HSE06 on r2SCAN geometries predicts that the coherent twin boundary with (111) as the twin plane in AlSb (aluminum antimonide) (F-43m) (rotational twin, periodic images 36 Å apart) (remark: not checked against measurements) has a computed energy gap Eg of the pristine crystal (no fault) of 1.767 eV.